| compound | system | functional | remark | Zr 3d5/2 binding energy shift relative to the substrate peak [eV] | initial-state component of the Zr 3d5/2 binding energy shift with respect to the substrate line [eV] | final-state contribution to the Zr 3d5/2 core-level shift relative to the substrate peak [eV] |
|---|---|---|---|---|---|---|
| hydroxylated monoclinic ZrO2(-111), with 4.5 bridging OH per nm² | surface Zr atom (bonded to 6 O, and to F of the adsorbate; 1.6 Å below the adsorbate-free surface's top heavy atom) beside intact adsorbed BF3, coverage 0.75 per nm² | r²SCAN ΔSCF on r²SCAN+rVV10 geometries | its lab check passed, but had no case like this; a bond of the surface opens; less sure for a transition metal in a compound | 0.26 | 0.12 | 0.14 |